First-principles data

1. BiSbTe₃ (P2/m), point defect Co_Sb, atomically ordered alloy: HSE06 (remark: this charge state isn't settled) d_min(Co–Te), q = -1 2.78 Å, off-center displacement of Co (charge state -1) 0.08 Å